1. SbOF3 (P42/mnm): r2SCAN+rVV10 conduction-band effective mass 0.63 m_0
2. LaNiSi (No. 198): DFT-r2SCAN La 5d PDOS at EF (states/eV/La atom) 1.06, La 4f PDOS at EF (states/eV/La atom) 0.12, Ni 3d PDOS at EF (states/eV/Ni atom) 0.62, Si 3p PDOS at EF (states/eV/Si atom) 0.55
3. AgSeTe (No. 1): r2SCAN+rVV10 in-plane electron mass 0.22 m_0, electron density-of-states effective mass 0.32 m_0, 300 K effective density of conduction-band states NC 4.6e+18 cm⁻³, gap to the next-higher conduction band 0.32 eV, hole mass 0.61 m_0, hole effective mass parallel to the layers 1.5 m_0
4. Cl6KMgPb (No. 163): r2SCAN+rVV10 splitting between the top valence band and the next same-spin band 0.00 eV
5. Nb2Ti3Zr2 (No. 12): DFT-r2SCAN magnetization 0.13 T, spin polarization at the Fermi level 13 %
6. BaSc2Sn2O (P4/mmm): DFT-r2SCAN abs(CQ) for O 1.04 MHz, position of the highest-frequency peak in the oxygen NQR spectrum 0.313 MHz
7. CuO8P2Pb2 (No. 12): r2SCAN+U EFG Vzz (P) -1.35 ×10²¹ V/m², P quadrupolar asymmetry parameter ηQ 0.97
8. B2Ni4Ta (No. 65): DFT-r2SCAN interband imaginary permittivity ε″ at 0.5 eV 104, interband imaginary permittivity ε″ at 0.75 eV 63, interband imaginary permittivity ε″ at 1 eV 42, interband imaginary permittivity ε″ at 1.25 eV 30, interband imaginary permittivity ε″ at 1.5 eV 25, interband imaginary permittivity ε″ at 2 eV 22
9. CCo2Sc2Si2 (No. 12): DFT-r2SCAN Sc 3d PDOS at EF (states/eV/Sc atom) 0.67, Co 3d PDOS at EF (states/eV/Co atom) 0.84, Si 3p PDOS at EF (states/eV/Si atom) 0.23, C 2p PDOS at EF (states/eV/C atom) 0.20
10. IrNaO6Pb2 (No. 146): DFT-HSE06 maximum magnitude of the atomic-sphere moment μ(Ir) 0.87 μ_B, maximum magnitude of the atomic-sphere moment μ(O) 0.13 μ_B
11. Hf6MnPt2 (No. 38): DFT-r2SCAN unscreened plasma frequency 2.35 eV, RMS Fermi velocity 2.04 ×10⁵ m/s, figure of merit ρ0λ 19.9 ×10⁻¹⁶ Ω m², minimum plasma energy ħω_p 1.54 eV, max. plasma freq. 3.29 eV, resistivity scaling figure of merit ρλ for the best axis 10.8 ×10⁻¹⁶ Ω m²
12. Ca6O8Pu (No. 225): r2SCAN+U net magnetic moment μ 0.3 μB per atom
13. C11H10N2O5 (P-1): r2SCAN+rVV10 conduction-band effective mass 5.20 m_0
14. Bi4RhTe (No. 15): r2SCAN+rVV10 calculated bandgap 0.0 eV
15. Ti4NbTe8 (C2/m): r2SCAN+rVV10 Nb atomic magnetic moment μ(Nb) 0.93 μ_B
16. Bi4Te3 (No. 166): r2SCAN+rVV10 shear modulus G 18.7 GPa, E-modulus 47.2 GPa, Poisson's ratio 0.26, mass density 8.24 g/cm3, bulk modulus B 30.6 GPa, elastic anisotropy index Aᵁ 2.0 [expt.: Bi4Te3 (pilsenite, R-3m): density = 8.45 g/cm³]
17. Eu2In3Tl (No. 156): DFT-r2SCAN cell volume per atom 29 Å³ per atom
18. Ir3La2P4Zn (No. 115): DFT-r2SCAN absorption cross section per particle volume (C_abs/V) for a small sphere immersed in water, 400 to 700 nm 15 μm²/μm³, absorption cross section per particle volume (C_abs/V) for a small sphere immersed in water, 700 to 1350 nm 8.4 μm²/μm³
19. Cu2MgSnTe4 (No. 111): r2SCAN+rVV10 (remark: metallic, and in good metals electrons carry most of the heat) B/G 2.64, longitudinal sound velocity vL 3.69 km/s, transverse elastic wave velocity vt 1.85 km/s, mean acoustic wave velocity 2.08 km/s, Debye temp. 200 K, minimum lattice contribution to the thermal conductivity 0.43 W/m·K
20. Au2MgTi (No. 47): DFT-r2SCAN magnetization 0.17 T, spin polarization at the Fermi level 18 %
21. Br5KNOOs (No. 2): r2SCAN+rVV10 minimum O–N interatomic distance 1.14 angstrom, minimum Os–N interatomic distance 1.74 angstrom, minimum Os–Br interatomic distance 2.48 angstrom, minimum K–Br interatomic distance 3.30 angstrom
22. As2BiY4 (No. 63): r2SCAN+rVV10 minimum Y–As interatomic distance 2.79 angstrom, minimum Y–Bi interatomic distance 3.11 angstrom
23. MgSe5Y4 (No. 87): DFT-r2SCAN interband imaginary permittivity ε″ at 0.5 eV 60, interband imaginary permittivity ε″ at 0.75 eV 33, interband imaginary permittivity ε″ at 1 eV 16, interband imaginary permittivity ε″ at 1.25 eV 8.0, interband imaginary permittivity ε″ at 1.5 eV 5.9, interband imaginary permittivity ε″ at 2 eV 3.2
24. Mn9O16Zn3 (No. 115): r2SCAN+U minimum Mn–O interatomic distance 1.92 angstrom, minimum Zn–O interatomic distance 1.97 angstrom